Calculated properties

compound, space group, system, method, remark, result
Nb4CN, "I-4m2, #119", -, GGA-PBEsol, without LO-TO splitting, highest phonon wavenumber at q = 0 (without LO–TO splitting) 664 cm^-1
Pb4MgS5, "R-3m, #166", -, GGA-PBEsol, -, lowest optical-branch frequency at the BZ center (negative for an imaginary mode) 34.93 cm^-1
ordered Cs0.5Rb0.5CdP, "P4mm, #99", (001) plane strained biaxially by -1.6%, r²SCAN+D4+SOC, -, strain-induced change in total energy 3.009 meV per atom; ⟨σ_∥⟩ (tension positive) -1.089 GPa
Mg6SSe2Te3, "Pm, #6", -, GGA-PBEsol, -, calculated lowest direct bandgap 1.905 eV
RhPt5, "P4/mmm, #123", -, r²SCAN, -, mean atomic volume 15 Å^3/atom
CsLi2Br3, "P-4m2, #115", -, LDA, -, mean atomic volume 27 Å^3/atom
Hf2BSe, P63/mmc, -, GGA-PBEsol, -, 300 K lattice-scattering resistivity in the basal plane 20.66 μΩ·cm; c-axis electron-phonon resistivity at room temperature 66.92 μΩ·cm; electron-phonon mass enhancement parameter λ 0.377; electron mean free path (EMFP) at room temperature 5.846 nm
ordered SrRu2GeAs0.5P0.5, "Amm2, #38", (100) plane strained biaxially by -1%, GGA-PBEsol, -, mean atomic volume 18 Å^3/atom
LiTiRhPb, "F-43m, #216", -, HSE, -, calculated lowest direct bandgap 1.979 eV
Cs2TeCl2Br4, "I4/mmm, #139", -, HSE, without LO-TO splitting, highest phonon wavenumber at q = 0 (without LO–TO splitting) 259 cm^-1
Zr6ZnP2, P-62m, -, PET-OMat-S (machine-learned potential), -, formation energy from the elements -0.7 eV atom⁻¹
ordered WTiS3.5Se0.5, "P3m1, #156", "+3% equibiaxial strain in (0001), other strain components zero", rVV10, -, density of states within about 0.4 eV of the Fermi energy 0.342 states/eV per atom; strain-induced change in total energy 23.92 meV per atom; ⟨σ_∥⟩ (tension positive) 6.149 GPa